Q: What does r²SCAN give for interstitial H near the a-La2O3/a-SiO2 interface (in amorphous La2O3, 1.6 Å away from interface 1, relaxed coordination 1 × La + 1 × O in charge state +1 and 3 × La in charge state -1) (remark: one site in one model; shallow levels aren't counted; its depth differs with its charge)?
A: The lowest-formation-energy charge state with the Fermi level at the valence band edge of amorphous La2O3 is 1 e and the charge state of lowest formation energy at the conduction band minimum of amorphous La2O3 is -1 e.

Task: estimate the r²SCAN molecular dynamics result for one impact of a neutral 25 eV Ar atom on CH3-terminated Si(111) (incident along the surface normal, aim point 0.1 Å from the topmost Si, trajectory 0.96 Å from one H (2.3 Å above the top) and 0.99 Å from another H (2.3 Å above the top), T = 0 K) (remark: one trajectory, not a mean).
Answer: maximum depth d_max of Ar below the topmost host atom (negative above it) -2.61 Å, distance of closest approach between the projectile and any C atom 1.70 Å, distance of closest approach between the projectile and any H atom 1.84 Å, distance of closest approach between the projectile and any Si atom 3.14 Å, max. recoil KE of any Si slab atom 12.86 eV and max. recoil KE of any C slab atom 3.93 eV

Task: estimate the r²SCAN result for an O atom (bonded to 1 In and 3 Zn; 2.90 Å from the defect) at an O vacancy (charge +2; the missing O was bonded to 1 In and 2 Zn; nearest metals Zn at 2.1 Å, Zn at 2.1 Å, In at 2.5 Å, In at 3.4 Å and Zn at 3.5 Å) in amorphous ternary oxide containing indium and zinc in a mole ratio of 1 to 1 (remark: not checked against measurements; a learned potential made the glass; without the cell's charged background, about 0.2 eV higher per unit of positive charge; with the core hole its sign may differ).
Answer: initial-state chemical shift of the O 1s binding energy from its mean in the defect-free film 0.06 eV and initial-state contribution to the O 1s binding energy shift, referenced to the same atom with no defect present 0.39 eV

Q: What does rev-vdW-DF2 give for the step MoF5* + Al* → MoF4* + AlF* on Mo(110) with a preadsorbed Al coverage of 14.3 nm⁻² (in-plane cell area 1.12 nm²)?
A: The dTS(Mo-F), breaking bond is 2.56 Å, the fluorine-aluminum distance in the activated complex (bond being formed) is 2.74 Å, the ν_imag of the transition state (magnitude, slab frozen) is 59 cm^-1, the net charge on the adsorbate at the saddle point (Bader partitioning) is -3.06 e and the zero-point energy correction to the forward activation energy is -0.01 eV.

Task: estimate the r²SCAN result for P_Ta substitutional defect in amorphous Ni50Ta50 (average over sites) (remark: not checked against measurements; a learned potential made the glass; only 2 sites gave a value; sites were chosen for an easy hop of the host's atom).
Answer: vacancy exchange barrier with a neighboring Ta vacancy 0.87 eV

Task: estimate the PBEsol on HSE06 geometries result for Sr on Hf's site next to a vacancy of O in HfZrO4 in Pc (polar orthorhombic phase, Hf and Zr in alternate (001) planes, charge +1, spin 1/2, on the O site with 2 Hf and 1 Zr at a mean 2.11 Å, about C1 symmetry, nucleus: Zr with 7 O at 2.07 to 2.26 Å, 2.07 Å from the atom with the most spin) (remark: this charge is never the stable one; the isotropic part lacks core polarization).
Answer: ⁹¹Zr anisotropic hyperfine coupling constant b (A∥ = a + 2b) -0.79 MHz

Task: estimate the ωB97M-V/SMD//B3LYP-D4 result for the oxidation of the Si–H bond in the silicon cluster model SiH(SiH3)F–H by aqueous H2O2 (1 M etchant, +3 explicit H2O, multi-step oxidation) (remark: this method missed its lab check).
Answer: electronic energy of the reactant complex relative to the isolated reactants -28.2 kJ/mol, ΔEel(separated reactants → TS1, Si–O formation + H transfer) -6.3 kJ/mol, electronic energy of the intermediate (IM, adduct) relative to the separated-reactant asymptote -6.7 kJ/mol, ΔE(TS2) relative to separated reactants, H-O formation with Si-H and O-O cleavage and H transfer 57.8 kJ/mol and E_elec(PC) rel. to isolated reactants -479.2 kJ/mol

Q: What does PBE0-D3(BJ)//ωB97X-D3(BJ) give for the gas-phase dissociative electron attachment e⁻ + Nb(O)HEt2 → NbHEt2⁻ (rearranged) + O (remark: not checked against measurements)?
A: The thermodynamic threshold (T = 0 K) is 7.04 eV.

Task: estimate the rev-vdW-DF2//r²SCAN+rVV10 result for the reaction H(g) + CH3* → CH4(g) (abstraction by a radical) at a surface C atom on otherwise H-passivated C(111) diamond surface (H on an adjacent C, 0.88 nm² surface cell) (remark: not checked against measurements).
Answer: pre-reaction adsorption energy, negative when bound -0.03 eV, reaction energy from separated reactants to separated products -1.21 eV, reaction energy ΔE, separated reactants → adsorbed products (before desorption) -1.33 eV and energy cost of desorbing the gaseous product from the surface 0.12 eV

Q: What does harmonic transition-state theory on rev-vdW-DF2 give for the AlI3* → AlI2* + I* step on a NiAl(110) slab with Al/Ni termination and 1.2 iPr-dad per nm² already adsorbed (1.64 nm² cell, iPr-dad: 1,4-diisopropyl-1,4-diazabutadiene) (remark: this method missed its lab check on clean surfaces' barriers; an earlier saddle may be higher; may be too fast, as any rise to the separated fragments isn't counted)?
A: The log10 of the reactive uptake coefficient at 300 °C, excluding site blocking by the layer is 0.0.

Q: What does r²SCAN+rVV10 give for the band of the bend of CH bonded to two C, Ir and Pt (mixed with the rock of CH2 bonded to C and Ir; the 4th highest in wavenumber of 4 such; 2 modes per cell) at the reacting site after the step Pt(MeCp)Me3 → C9H15Pt* + H* (Pt(MeCp)Me3 dissociates at a C-H bond of the ring's methyl) on Ir(111), with a quarter layer of O in fcc hollows (2×2) (1.0 nm² cell) (remark: not checked against measurements; the product may have lower forms)?
A: The IIR per cell (E ⊥ surface) is 87 km/mol.

Q: What does RPBE give for Al on the Si site at the tetragonal MoSi2(110)/Ti(0001) coincidence interface (one impurity atom per 0.71 nm², near-coincidence match of 4:9 surface cells, in-plane rotation 0.1°, misfit accommodated by straining the titanium 2.8% and 2.5%) (remark: not checked against measurements; an idealized interface, with no sites tried inside the Ti; a lower structure may exist)?
A: The segregation energy at the most stable site, relative to a substitutional site in bulk MoSi2 (negative = favorable segregation) is 0.24 eV.

Q: What does RPBE give for diffusion of the pair of substitutional Cu and a vacancy on Si sites in bulk MnP-type NiSi (remark: not checked against measurements)?
A: The migration energy barrier is 1.03 eV.

Task: estimate the optB88-vdW//rev-vdW-DF2 result for N2H4 adsorbed on the Ru(0001) surface precovered with 5.9 × 10^14 O atoms/cm² (in-plane cell area 1.02 nm²) (remark: the same calculation in rev-vdW-DF2 missed its lab check on clean surfaces).
Answer: adsorption energy relative to that on the clean surface (positive = destabilized) -0.15 eV

Q: What does ωB97M-V/SMD//B3LYP-D4 give for Hf-O bond breaking in the cluster Hf(OH)3-OTi(OH)3, modelling doped or mixed HfO2, by HF2⁻ in aqueous solution (3 additional explicit waters, etchant concentration 1 mol L⁻¹, via initial coordination of the entering ligand to the metal, not the lowest route located) (remark: this method missed its lab check; the metal has fewer neighbors than in many solids, so may react far more easily than its film; the metal may hold too few waters; ωB97M-V's barriers on metals are below measured ones; forms with a further bridge, which can be much lower, were left out)?
A: The Gibbs energy of activation at 25 °C taken as the largest increase from the reactants or any preceding minimum is 70.7 kJ/mol.

Task: estimate the DD-PBE0 on HSE06 geometries result for Mn replacing Al in AlN (defect charge 0, total spin 2, approximate point group C3v).
Answer: integrated spin density summed over all Al sites 0.10 electrons, integrated spin density summed over all Mn sites 3.76 electrons and integrated spin density summed over all N sites 0.13 electrons

Task: estimate the PBEsol ΔSCF on r²SCAN+rVV10 geometries result for a Si atom (in Cl5Si2; bonded to 3 Cl and Si) of reacted Si2Cl6 (split into Cl5Si2 (on As) and Cl (on Ga)) on bare GaAs(110) (coverage 0.74 per nm²) (remark: not checked against measurements; other products may be lower).
Answer: Si 2p3/2 binding energy minus that of Si bonded to 3 Cl and Si in gaseous Si2Cl6 -1.38 eV

Q: What does rev-vdW-DF2 give for an ordered monolayer of the carboxylic acid C7H6O2 (R-COOH → RCOO* + H*, R = phenyl, H* on a surface anion) on bare (001) surface of the monoclinic polymorph of ZrO2 (3.73 × 10¹⁴ molecules/cm², 1 per cell) (remark: includes a rearrangement of the surface)?
A: The average number of bonds to the surface is 3 per molecule and the average distance from the adsorbate's O to the surface Zr atoms it is bonded to is 2.37 Å.

Task: estimate the TASK result for interstitial H near the interface of Al2SiO5 on GaN(0001) (2.3 Å into the amorphous Al2SiO5 from interface 2, the N face, (000-1), of GaN against Al2SiO5, bonded to 2 O at charge +1, bonded to 1 Al at charge -1) (remark: one site in one model; the H stays a proton, with its electrons on the stack's own atoms; the same calculation in HSE06 missed its lab check).
Answer: effective correlation energy U for defect charge q = 0 -3.22 eV

Q: What does DD-r²SCAN + one-dimensional multiphonon theory with HSE06 coupling give for Ni replacing Sn in cassiterite (O2Sn) (total magnetic moment 1 μB for q = +1 and 0 μB for q = 0) (remark: a lower electronic state was found; near or past the s-wave limit, so it only shows fast capture; such values missed their lab check badly, and real capture can be far faster)?
A: The hole capture cross-section σp at room temperature via direct multiphonon emission, defect charge q = 0 before capture is 6e-14 cm².

Task: estimate the transition-state theory with Eckart tunneling on PW6B95-D3(BJ)//ωB97X-D3(BJ) result for the gas-phase ligand exchange via proton transfer HfF4 + CH3CH(CH3)OH → Hf(CH3CH(CH3)O)F3 + HF (remark: the same calculation in ωB97M-V missed its lab check on rates; overstated, as the saddle lies below the reactants).
Answer: decadic logarithm of the reaction rate constant in cm³ per molecule per second at 100 °C in the high-pressure limit -13.9, decadic logarithm of the reaction rate constant in cm³ per molecule per second at 200 °C in the high-pressure limit -14.1, decadic logarithm of the reaction rate constant in cm³ per molecule per second at 300 °C in the high-pressure limit -14.3 and decadic logarithm of the reaction rate constant in cm³ per molecule per second at 400 °C in the high-pressure limit -14.4

Task: estimate the PBE0-D3(BJ)//ωB97X-D3(BJ) result for the gas-phase ligand exchange Ta((CH3)3CN)(N(CH3)2)3 + SiH2Cl2 → TaH((CH3)3CN)(N(CH3)2)2 + SiHCl2N(CH3)2 (remark: not checked against measurements).
Answer: ΔH_rxn at 298 K 14.9 kJ/mol

Task: estimate the HSE06-D3(BJ)//r²SCAN+rVV10 result for the reaction Cl* + H* → HCl(g) (recombinative desorption) at neighbouring atoms of two dimers in one row (Si-Cl and Si-H) on otherwise clean Si(001)-2×1, with one Sb atom in the nearest like top site that isn't bonded to the site (2.36 nm² cell) (remark: not checked against measurements).
Answer: reaction energy including product desorption 2.77 eV

Task: estimate the PBEsol ΔSCF on r²SCAN+rVV10 geometries result for a C atom (in C4H10O3P; bonded to 2 H and 2 C; one of 2 alike) of reacted BuPO3H2 (split into C4H10O3P (on Hf) and H (on O)) on hydroxylated (-111) surface of monoclinic HfO2 with 2.3 terminal and 2.3 bridging OH groups per nm² (coverage = 0.76/nm2) (remark: not checked against measurements; other products may be lower).
Answer: core-level C 1s binding-energy shift (relative to C bonded to 2 H and 2 C in gaseous BuPO3H2, a mean over 2 such atoms) -0.31 eV